Ba1 O5 Pb1 Sr2 (No. 71) by r2SCAN => NN Pb–O separation 2.09 angstrom, NN Sr–O separation 2.42 angstrom, NN Ba–O separation 3.06 angstrom
Cu2 Pd6 Sn1 (No. 12) by r2SCAN => NN Pd–Cu separation 2.60 angstrom, NN Pd–Sn separation 2.65 angstrom